Sc4As3Se (Pm-3m) / BEEF-vdW / B0 82 GPa
Mo2WMn6Pt3 (C2/m) / DFT (PBEsol) / B0 272 GPa
Mg3CaO4 (Pmmm) / PET-OMAD-S (machine-learned potential) / B0 139 GPa
Sr2CaSe3 (P-3m1) / DFT (PBEsol) / B0 47 GPa